{"formula": "W₂MoTe₆", "sg": "P3m1", "xc": "r²SCAN+rVV10", "density ρ [g/cm3]": 8.759, "mean nearest-neighbour (NN) spacing [Å]": 2.722, "a-axis lattice constant [Å]": 3.544, "c [Å]": 21.43, "avg. NN distance at the Te site (3 neighbors) [Å]": 2.722}
{"formula": "AuAgGa4", "sg": "Pmn21", "case": "+1.6% biaxial strain in the (010) plane, other dimensions held", "xc": "DFT-PBEsol", "mean nearest-neighbour (NN) spacing [Å]": 2.675, "shortest Au–neighbor distance in the first coordination shell [Å]": 2.614, "maximum distance from Au to its first-shell neighbors [Å]": 2.967}